First-principles data

| crystal | space group | system | theory | atomic volume [Å³ per atom] |
|---|---|---|---|---|
| AlIn3N2PAs | P1 | -1% uniaxial strain parallel to [001] | PET-MAD-S 1.6 (machine-learned potential) | 18.9 |
| Na2LiOCl | P4/mmm | - | r2SCAN | 15.5 |